Computed values

According to r2SCAN meta-GGA, YRu2B2 in I4/mmm has a CIELAB lightness L* of 69, an a* of -4, a b* (CIELAB color) of 4 and a CIELAB chroma C* of 5.

According to r²SCAN+rVV10, In8SbAs7 in F-43m has a CIELAB lightness L* of 70, an a* of -1, a b* (CIELAB color) of 5 and a CIELAB chroma C* of 5.